| compound | space group | method | reflectance (λ = 450 nm) [%] | reflectance (λ = 550 nm) [%] | reflectance (λ = 633 nm) [%] | reflectance (λ = 650 nm) [%] |
|---|---|---|---|---|---|---|
| La3Ag2Au | P4/mmm | DFT-r2SCAN | 46 | 61 | 52 | 52 |
| WMnFe4 | F-43m | DFT-r2SCAN | 55 | 62 | 61 | 61 |
| Sr2RhPt3Ga4 | P-4m2 | DFT-r2SCAN | 53 | 62 | 62 | 62 |
| Mg2Zn | I4/mcm | DFT-r2SCAN | 84 | 85 | 84 | 84 |
| 1T-Nb2CS2 | - | r2SCAN+rVV10 | 39 | 35 | 30 | 30 |
| La8Zn2Ga | C2/m | DFT-r2SCAN | 68 | 67 | 67 | 67 |
| MnGaCr4S8 | F-43m | DFT-r2SCAN | 33 | 29 | 27 | 27 |
| ZrCuP | P-6m2 | DFT-r2SCAN | 49 | 49 | 51 | 51 |
| Ag3Ga3Sn | P63/mmc | DFT-r2SCAN | 78 | 76 | 80 | 80 |
| MnRu3Al2 | Cmmm | DFT-r2SCAN | 49 | 45 | 50 | 51 |
| BiPtTeO6 | P-31c | DFT-r2SCAN | 26 | 22 | 15 | 14 |
| Cu3Si | Imm2 | DFT-r2SCAN | 61 | 62 | 62 | 62 |
| Sc3Ni2Ir | P4/mmm | DFT-r2SCAN | 34 | 36 | 49 | 52 |
| Ti3Se | I-4 | DFT-r2SCAN | 51 | 56 | 57 | 58 |
| Ni2RhPd | Pmmm | DFT-r2SCAN | 68 | 72 | 75 | 75 |
| BaY2AgAu2In3 | Amm2 | DFT-r2SCAN | 56 | 55 | 58 | 59 |